Computed values

- PbSe(100) deposited on Sr<sub>3</sub>Ti<sub>2</sub>O<sub>7</sub>(001): r2SCAN+rVV10 with HSE06 band edges (remark: this method missed its lab check) conduction offset (film less substrate) -1.69 eV
- Lu<sub>2</sub>O<sub>3</sub>(110) deposited on Bi<sub>4</sub>Si<sub>3</sub>O<sub>12</sub>(110): r2SCAN+rVV10 with HSE06 band edges (remark: this method missed its lab check) conduction offset (film less substrate) 1.25 eV
- TiO<sub>2</sub>(101) [I4<sub>1</sub>/amd] deposited on PbSe(110): r2SCAN+rVV10 with HSE06 band edges (remark: this method missed its lab check) conduction offset (film less substrate) 0.00 eV
- XeF<sub>4</sub>(10-2) deposited on BiScO<sub>3</sub>(010): r2SCAN+rVV10 with HSE06 band edges (remark: this method missed its lab check) conduction offset (film less substrate) -0.12 eV